Computed values

Calculations on the monoclinic ordered Ba0.5Sr0.5Mg(010) surface (space group Cm, monoclinic) (4.1 Å film) with DFT-PBE yield a density of states within about 0.2 eV of the Fermi energy of 1.184 states/eV per atom.

Calculations on monoclinic Cd2SeSO8 (space group Pm, monoclinic) with DFT-PBE yield an average distance from S to its 4 nearest neighbors of 1.496 Å and an average distance from Se to its 4 nearest neighbors of 1.679 Å.

Calculations on an In substitutional on Ge in cubic Ge3N4 (space group I-43d, cubic) (8.33% In) with DFT-PBEsol yield a cell parameter a of 6.883 Å, a doped-site bond distance d_avg, averaged over the 4 nearest neighbours of 2.074 Å and a ΔV_atom/V_atom of 3.199 %.

With DFT-PBEsol, we obtain for a sheet of PtSe2 a maximum zone-centre vibrational frequency of the computational cell of 230.1 cm^-1.

With DFT-PBEsol, we obtain for a Cs substitutional on K in tetragonal KCu4Se3 (space group P4/mmm, tetragonal) (1 in 4) a density of states within about 0.4 eV of the Fermi energy of 0.469 states/eV per atom.

With DFT-PBE, we obtain for the rhombohedral ordered Sn0.5Ge0.5Se0.5Te0.5(11-20) surface (space group R3m, rhombohedral) (10.6 Å film) a mean NN distance of 2.703 Å, a slab thickness between the outermost nuclei of 8.561 Å and a smallest interatomic separation of 2.635 Å.

In experiments on undoped SiC (2H, P63mc), the band gap is 3.3 eV (indirect). Calculations on a N substitutional on C in wurtzite SiC (1 in 24) with DFT-HSE06 yield a calculated largest energy gap near the Fermi level of 3.131 eV and a calculated occupied-unoccupied gap of 0.000 eV.

With PBE+D3(BJ), we obtain for a Br substitutional on Se (site 5 of 8) in trigonal TaWMo2Se8 (space group P3m1, trigonal) (1 in 24) a cell parameter a of 3.314 Å, a c of 25.46 Å, a doped-site bond distance d_avg, averaged over the 3 nearest neighbours of 2.638 Å and a ΔV_atom/V_atom of 0.094 %.

Calculations on monoclinic Co6Pd (space group C2/m, monoclinic) with PW91 yield a total magnetic moment per atom of 1.49 μB per atom.

Calculations on the tetragonal BaMn2P2(101) surface (space group I4/mmm, tetragonal) (7.2 Å film) with DFT-r2SCAN yield a total magnetic moment per atom of 1.05 μB per atom.

Calculations on the (11-20) surface of MgZrN2 (space group R-3m) (4.8 Å film) with DFT-HSE06 yield a calculated E_gap of 0.78 eV.

Calculations on an I substitutional on Te in a sheet of WTe2 (under +2% of biaxial strain in its plane, 12.5% I) with DFT-PBE (remark: doubtful) yield an E_vac − EF of 3.54 eV.

Calculations on the trigonal TiMoC(11-20) surface (space group P3m1, trigonal) (4.5 Å film) with PET-OMat-S (machine-learned potential) yield a γ_surf of 2.95 J/m².

With DFT-PBEsol, we obtain for the rhombohedral TiNiSi4(11-20) surface (space group R-3m, rhombohedral) (7.3 Å film) a γ_surf of 1.64 J/m².

Calculations on the orthorhombic Sn3Se2Te(100) surface (space group Immm, orthorhombic) (6.5 Å film) with DFT-r2SCAN yield an E_vac − EF of 4.34 eV.

Calculations on the orthorhombic Ag2S(010) surface (space group Cmcm, orthorhombic) (3.5 Å film) with PET-OMAD-S (machine-learned potential) yield a γ_surf of 0.18 J/m².

With DFT-PBEsol, we obtain for the (001) surface of Sb2O3 (space group Pccn) (5.4 Å film) an electron affinity of 5.50 eV.

With WC, we obtain for a (001)-oriented slab of TiAl2 (about 12 Å thick, with Pt for the outermost Al) an E_vac − EF of 3.98 eV.

With DFT-PBEsol, we obtain for a P substitutional on S (site 4 of 4) in aktashite (Cu6Hg3As4S12) (1 in 12) a substitutional energy of 0.81 eV.

With PET-OMAD-S (machine-learned potential), we obtain for a neutral vacancy on the Al sublattice (site 2 of 5) in trigonal ordered W0.5Mo0.5Al5 (space group P312, trigonal) (36-atom cell, from the pure elements) a formation enthalpy of 1.53 eV.

Calculations on a Zn substitutional on Ga (site 2 of 2) in trigonal ordered In0.5Ga0.5S0.25Se0.75 (space group P3m1, trigonal) (1 in 8) with DFT (LDA) (remark: doubtful: the moment doesn't fit the electron count, so bands are partly filled on this k-mesh) yield a total spin magnetic moment of the cell of 0.513 Bohr magnetons and a max. atomic spin moment ms of 0.052 Bohr magnetons.

Calculations on a Ga substitutional on Si (site 1 of 11) in monoclinic SnSi11 (space group Cm, monoclinic) (4.55% Ga) with DFT-r2SCAN yield a cell parameter a of 20.39 Å, a cell parameter along the b axis of 3.898 Å, a c of 6.796 Å, a doped-site bond distance d_avg, averaged over the 4 nearest neighbours of 2.402 Å and a ΔV_atom/V_atom of 0.428 %.

With r²SCAN+D3(BJ), we obtain for a sheet of B4N3P (space group R-3m) (1 layer) a mean NN distance of 1.509 Å, a height difference Δz between the highest and lowest atoms of 1.222 Å and a cell parameter a of 5.134 Å.

Calculations on rhombohedral Zr5Al2C3 (space group R-3m, rhombohedral) with PET-OMAD-S (machine-learned potential) yield a G_VRH of 83.28 GPa, a Young's modulus E in the Hill approximation of 204.1 GPa, a C11 of 250.7 GPa, a C12 of 75.50 GPa, a C13 of 67.85 GPa and a C33 of 199.2 GPa.